Calculated properties

- AlIr (space group Pm-3m), cleavage fracture on (100) planes, 4.23 Å × 4.23 Å simulation cell, separated along a stepped cut: r²SCAN+rVV10 on r²SCAN geometries (remark: not checked against measurements) relaxed work of separation (both faces together, for the lowest structure found in r2SCAN) 5.52 J/m²
- gaseous ZnMe(NiPr2), name: (diisopropylamido)(methyl)zinc: r²SCAN-D4//ωB97X-D3(BJ) (remark: not checked against measurements; the ion is at best metastable) adiabatic electron affinity -0.32 eV, anion vertical detachment energy 0.69 eV
- beta-Si3N4 (space group P63/m), Bi on Si's site, in its lowest form at each charge: r2SCAN (remark: not checked against measurements) lowest principal value of the elastic dipole (positive if it expands the crystal) (charge +1, Fermi level at the valence band top) 19.9 eV, middle principal value of the elastic dipole (positive if it expands the crystal) (charge +1, Fermi level at the valence band top) 22.7 eV, highest principal value of the elastic dipole (positive if it expands the crystal) (charge +1, Fermi level at the valence band top) 23.1 eV
- B19 AuCd (space group Pmma), r2SCAN structure, axes b < a < c: PBEsol ballistic conductance per area (across the (001) plane) 0.773 ×10¹⁵ S/m², ballistic conductance per area (across the (100) plane) 0.812 ×10¹⁵ S/m², ballistic conductance per area (across the (010) plane) 0.815 ×10¹⁵ S/m², ballistic conductance per area (across the (110) plane) 0.811 ×10¹⁵ S/m², ballistic conductance per area (across the (101) plane) 0.811 ×10¹⁵ S/m², ballistic conductance per area (across the (011) plane) 0.789 ×10¹⁵ S/m²
- rutile TiO2 with 2 Ti replaced by Lu and 1 oxygen vacancy in a supercell of 16 formula units, lowest-energy configuration in the search, zero-stress geometry, symmetry P1, a ≤ b along the parent rutile axes: LDA (remark: the same calculation in PBEsol on the r2SCAN+rVV10 structure missed its lab check; the rutile cell can't hold a distortion that may lower it) optical permittivity along a 6.38, optical permittivity along b 6.35, optical permittivity along c 7.33
- the gas-phase ligand exchange AlF3 + Al(CH3)2Cl → AlClF2 + Al(CH3)2F: ωB97M-V//ωB97X-D3(BJ) (remark: not checked against measurements) reaction enthalpy at 298 K -0.8 kJ/mol, Gibbs energy of reaction at 100 °C and 1 bar -5.5 kJ/mol, Gibbs energy of reaction at 200 °C and 1 bar -6.8 kJ/mol, Gibbs energy of reaction at 300 °C and 1 bar -8.1 kJ/mol, Gibbs energy of reaction at 400 °C and 1 bar -9.4 kJ/mol
- gaseous MoF5(SH), name: pentafluoro(sulfanyl)molybdenum: B2GP-PLYP-D3(BJ)//ωB97X-D3(BJ) (remark: not checked against measurements) vertical ionization energy 11.14 eV, adiabatic ionization energy (the cation is rearranged) 10.22 eV, vertical electron affinity 3.11 eV, adiabatic electron affinity 3.94 eV, anion vertical detachment energy 4.20 eV
- 4H hexagonal PrScO3, stress-free, space group P31c: r²SCAN+rVV10 (remark: not checked against measurements; the 4H hexagonal cell's phonons weren't tested) mean bond length of Pr 2.432 Å, effective coordination number of Pr 5.7, mean bond length of Sc 2.097 Å, effective coordination number of Sc 5.8
- gaseous GaH2, name: gallium dihydride: CCSD(T)//ωB97X-D3(BJ) (remark: not checked against measurements) vertical ionization energy 7.92 eV, adiabatic ionization energy 7.00 eV, vertical electron affinity 0.77 eV, adiabatic electron affinity 1.19 eV, anion vertical detachment energy 1.55 eV
- RhSi (space group Pnma), random distribution of rhodium vacancies, c = 12.0/100 per lattice site, or 24% relative to Rh sites only: PBEsol shortest distance from Rh to the nearest Rh 2.77 Å, shortest distance from Rh to the nearest Si 2.28 Å, shortest distance from Si to the nearest Si 2.38 Å
- bond scission of adsorbed Mo(CO)3 that gives Mo(CO)2* and CO* on Si-terminated MoSi2(112) with the tetragonal crystal structure: r²SCAN+rVV10//rev-vdW-DF2 (remark: the same calculation in rev-vdW-DF2 missed its lab check) activation barrier from the adsorbed reactant 0.80 eV
- monoclinic (P21/c) ZrO2, clamped to the polar phase's (111) plane at +2% biaxial strain, in its own lowest orientation: r²SCAN+rVV10 mean Bader charge of Zr 2.68 e, mean Bader charge of O -1.34 e
- [SbCl3(OH)]⁻ in aqueous solution, sawhorse structure, 2S + 1 = 1: ωB97M-V/SMD//B3LYP-D4 with no outer waters intrinsic atomic orbital charge on Sb 1.34 e, mean intrinsic atomic orbital charge per Cl ligand -0.60 e, intrinsic atomic orbital charge on the hydroxide ligand -0.53 e, intrinsic atomic orbital charge on the most positive H 0.391 e
- a parallel bilayer of WSe2 sliding from AbA BcB to AbA CaC stacking, at -2% biaxial strain, sites lettered from the bottom, anions in capitals: LDA (remark: not checked against measurements) 2D elastic constant C11 of one layer 156.7 N/m, 2D elastic constant C12 of one layer 26.6 N/m
- Si(001)-(2×1)-H surface, neutral Ge atom on Si's site, 2.36 nm² supercell: r²SCAN+rVV10 mean length of the Ge atom's bonds to the host (in the sixth atomic layer) 2.39 Å, mean length of the Ge atom's bonds to the host (in the ninth atomic layer) 2.39 Å
- reactant-side complex (gas-phase protolysis, NiCl2 + N2H4 → Ni(NH2NH)Cl + HCl), triplet state: ωB97M-V//ωB97X-D3(BJ) (remark: not checked against measurements) enthalpy at 298 K relative to the separated reactants -132.1 kJ/mol
- Al(CH3)2Br adsorbed on the Mo (111) facet: optB88-vdW//rev-vdW-DF2 (remark: the same calculation in rev-vdW-DF2 missed its lab check) adsorption energy (negative if bound) -3.23 eV, formation energy (against Al(s), HBr(g), CH4(g) and H2(g)) -3.29 eV
- Cl on O's site in amorphous In-Ga-Zn oxide (In:Ga:Zn = 2:2:1), mean over sites, Fermi level at the conduction band minimum, against ½Cl2 and ½O2: HSE06 (remark: a learned potential made the glass; not checked against measurements) formation energy (charge +1) 2.00 eV
- HfO2 in the monoclinic P21/c phase, La substituting on 12.5% of cation sites and F on 6.25% of anion sites, fully relaxed, single Hf28La4O60F4 SQS: r2SCAN (remark: not checked against measurements) energy relative to the polar Pca21 phase -35.3 meV per formula unit
- interstitial oxygen in amorphous Ga2O3, site geometry at q = 0: peroxide, O(1)–Ga 1.92, 2.08 Å, O(2)–Ga 1.89, 2.10 Å, E_F = E_C, ½O2 reference: HSE06 (remark: a learned potential made the glass; not checked against measurements, and a related check on crystals missed; one site in one model) formation energy (charge 0) 1.34 eV
- nitrogen vacancy near the interface of (0001)-oriented GaN with Al2O3, depth 0.9 Å in GaN, interface 2 = N-polar (000-1) GaN meeting Al2O3, 1 Al + 3 Ga nearest neighbours: r2SCAN (remark: one site in one model; the same calculation in HSE06 missed its lab check) effective correlation energy U (charge +1) 2.55 eV, effective correlation energy U (charge 0) 0.47 eV
- Au (space group Fm-3m), under uniaxial tension along [110], all other stress components relaxed: RPBE (remark: the same calculation in r2SCAN missed its lab check; so low a stress is rough, and there may be a later peak) ideal tensile strength (first peak of the true stress) 0.91 GPa
- Al3Y (space group P63/mmc), Y vacancy: r²SCAN + defect scattering theory (remark: not checked against measurements) residual resistivity in the dilute limit (averaged over directions) 31.5 μΩ cm per at.%, residual resistivity in the dilute limit (along a) 40.0 μΩ cm per at.%, residual resistivity in the dilute limit (along c) 14.4 μΩ cm per at.%
- amorphous In-Ga-Zn-O (In:Ga:Zn = 2:1:1), O atom (bonded to 2 In, 1 Ga and 1 Zn; 3.27 Å from the defect) at an O vacancy holding two H (charge +2; as one H on metal and a hydroxyl; the missing O was bonded to 1 In, 1 Ga and 1 Zn; nearest metals Ga at 1.8 Å, Zn at 2.1 Å, In at 2.1 Å, Ga at 3.0 Å and Zn at 3.6 Å): LAK on r²SCAN geometries (remark: such values missed their lab check; a learned potential made the glass; includes a lasting rearrangement of the glass) quadrupole coupling C_Q of ¹⁷O 2.82 MHz
- polar orthorhombic (Pca21) Hf0.5Zr0.5O2 with Y on 12.5% of the cation sites, Ti on 6.25% of the cation sites and compensating vacancies on 3.12% of the O sites, stress-free, one quasi-random Hf13Zr13Y4Ti2O62 cell: HSE06 (remark: the polar phase is strongly distorted) mean static permittivity (at fixed strain) 24.5, static permittivity along the long axis a (at fixed strain) 20.9, static permittivity along b (at fixed strain) 25.2, static permittivity along the polar axis c (at fixed strain) 27.5
- C (space group Fd-3m), interstitial H next to interstitial H, in its lowest form at each charge: DD-r²SCAN lowest principal value of the elastic dipole (positive if it expands the crystal) (charge 0) 13.3 eV, middle principal value of the elastic dipole (positive if it expands the crystal) (charge 0) 13.3 eV, highest principal value of the elastic dipole (positive if it expands the crystal) (charge 0) 40.3 eV
- anatase TiO2 (space group I41/amd), Cr-on-Ti substitution, lowest-energy configuration for each charge state: r2SCAN (remark: not checked against measurements) relaxation volume (charge 0) -2.2 Å³
- zinc-blende GaP (space group F-43m), Si in an interstitial position, chemical potentials referenced to the elemental phases: r²SCAN with HSE06 band edges (remark: a lower state may be missing; not checked against measurements) formation energy with Fermi level in mid gap 4.74 eV, most stable charge with Fermi level in mid gap 2 e
- tetragonal (P42/nmc) ZrO2 with Ca on 3.12% of the cation sites and compensating vacancies on 1.56% of the O sites, clamped to the polar phase's (111) plane at 0% biaxial strain, in its own lowest orientation, one quasi-random Zr31CaO63 cell: LDA (remark: not checked against measurements) shortest edge of the pseudocubic cell 5.046 Å, middle edge of the pseudocubic cell 5.046 Å, longest edge of the pseudocubic cell 5.124 Å
- Al-substituting S at the [001] symmetric tilt Σ5 (210) grain boundary in CsCl-type RuAl, solute coverage of one atom per 1.19 nm²: PBEsol (remark: not checked against measurements) segregation energy from a substitutional site in bulk RuAl (negative if bound) (most stable site) -1.00 eV
- TaN (space group P-6m2), WC prototype, [2-1-10] compression, all other stresses zero: r2SCAN Young's modulus (at small strain) 595 GPa
- amorphous In-Ga-Zn oxide (In:Ga:Zn = 1:3:2), O atom (bonded to 1 In, 1 Ga and 2 Zn; 2.97 Å from the defect) at interstitial H (charge -1; as H on metal; nearest metals In at 1.8 Å, Zn at 2.0 Å, In at 2.8 Å, Ga at 2.9 Å and Zn at 3.2 Å): HSE06 on r²SCAN geometries (remark: such values missed their lab check; a learned potential made the glass; usually not the lowest form at this charge) quadrupole coupling C_Q of ¹⁷O 3.16 MHz